First-principles data

Crystal & Symmetry & Case & Method & Remark & Result & observed \\
\hline
Mg3Zn3S4Se2 & R3 & 1 + 1 superlattice & PET-MAD-S 1.6 (machine-learned potential) & - & K_0 61 GPa & - \\
B2 TaMo & - & 1/1 superlattice & SCAN & - & average DOS within approximately ±0.4 eV of the Fermi level 0.632 states/eV per atom; directionally averaged bare plasma frequency 8.273 eV; ρ_0λ averaged over transport directions 6.731 10⁻¹⁶ Ω m² & - \\
trigonal MoVS2Se2 & No. 156 & - & LDA & - & average DOS within approximately ±0.4 eV of the Fermi level 0.406 states/eV per atom; spin polarization P close to the Fermi level -5.20 %; largest local magnetic moment (spin contribution) 0.283 Bohr magnetons & - \\
rhombohedral IrPt & No. 166 & 1/1 superlattice & r2SCAN & - & c-axis resistivity–mean free path product 3.993 10⁻¹⁶ Ω m² & - \\
rhombohedral KLiTa2O6 & No. 146 & - & PBE & doubtful & m_h* (harmonic average over directions) 1.873 m_0 & - \\
rock-salt CsBr & - & - & PET-OMAD-S (machine-learned potential) & - & atomic volume 46 Å3/atom & - \\
tetragonal Al2Ga2P2AsSb & No. 81 & 2/2 superlattice & PBEsol & - & ρ 4.112 g/cm^3; mean distance to the closest neighbouring atom 2.413 angstrom; unit-cell parameter a 5.683 angstrom; unit cell dimension c 11.30 angstrom; avg. distance from Ga to its 4 NNs 2.456 angstrom; avg. distance from Al to its 4 NNs 2.464 angstrom & - \\
orthorhombic ScNbSi2 & No. 31 & - & PBE & - & ρ 4.860 g/cm^3; mean distance to the closest neighbouring atom 2.540 angstrom; unit-cell parameter a 3.685 angstrom; unit cell dimension b 6.955 angstrom; unit cell dimension c 5.174 angstrom; avg. distance from Nb to its 7 NNs 2.694 angstrom & - \\
orthorhombic AlInGaP2As & No. 25 & 1/1 superlattice & PET-MAD-S 1.6 (machine-learned potential) & - & formation energy -0.5 eV per atom & - \\
trigonal CdHgZn2S4 & No. 156 & 1/1 superlattice & HSE06 & - & calculated VBM–CBM gap 1.6 eV & - \\
trigonal YSc2N3 & No. 164 & - & PBEsol & - & formation energy -2.0 eV per atom & - \\
cubic Pt & No. 225 & - & AM05 & - & average DOS within approximately ±0.4 eV of the Fermi level 1.557 states/eV per atom; directionally averaged bare plasma frequency 8.516 eV; ρ_0λ averaged over transport directions 3.553 10⁻¹⁶ Ω m² & plasma energy = 5.15 eV (fcc, optical) \\
orthorhombic Sn2Si2CGe3 & No. 25 & - & MACE-MPA-0 (machine-learned potential) & - & K_0 57 GPa & - \\
ordered In0.5Ga0.5S & - & freestanding sheet & r²SCAN+D3(BJ) & - & calculated VBM–CBM gap 2.3 eV & - \\
GeSb2Te4 & - & freestanding sheet & TPSS & doubtful & IP 4.5 eV & - \\
monoclinic PdRuNi2Ge2Si2 & No. 6 & 2/2 superlattice & r²SCAN+rVV10 & - & atomic volume 14 Å3/atom & - \\
InS & - & freestanding sheet, two monolayers stacked with a 180° twist, sulfur above sulfur & PBE0@PBE & - & CBM depth below vacuum 4.1 eV & - \\
Ba2Cd2BiAsF2 & P4mm & 1 + 1 superlattice & PET-MAD-S 1.6 (machine-learned potential) & - & Debye temperature from elastic constants 204.7 K & - \\
SnPb3Te4 & R3m & - & PBEsol & - & unit-cell parameter a 9.058 angstrom; unit cell dimension c 11.10 angstrom; ρ 7.903 g/cm^3; mean distance to the closest neighbouring atom 3.181 angstrom; avg. distance from Te to its 6 NNs 3.203 angstrom & - \\
tetragonal ordered Si0.5Ge0.5C3 & No. 115 & 1/1 superlattice & PBEsol+D3 & - & formation energy 0.6 eV per atom & - \\
GeSe2 & - & freestanding sheet, two monolayers stacked with a 180° twist, selenium above deeper-lying selenium & PBE+D3(BJ) & - & average DOS within approximately ±0.2 eV of the Fermi level 0.256 states/eV per atom; interlayer binding energy of the bilayer 0.385 J/m² & - \\
WSiGe & Cmmm & 1 + 1 superlattice & PBE & - & calculated VBM–CBM gap 0.0 eV & - \\
ordered AlSe0.5S0.5 & - & freestanding sheet, bilayer, one layer rotated by 180°, Se directly above S & PET-OMAD-S+D3(BJ) (machine-learned potential) & - & interlayer binding energy of the bilayer 0.303 J/m² & - \\
orthorhombic TaWSi2C4 & No. 17 & 2/2 superlattice & PET-OMAD-S (machine-learned potential) & - & formation energy 0.3 eV per atom & - \\